DFT results

Formula, Symmetry, System, Functional, Result
(001) AgCrF4 surface, "P2_1/c, monoclinic", F termination above F and AgCr, r2SCAN+U, outer atoms move out from slab middle (F) -0.08 Å
(010) V2Te2O9 surface, "Fdd2, orthorhombic", O termination above O and V, r²SCAN, outer atoms move out from slab middle (O) 0.57 Å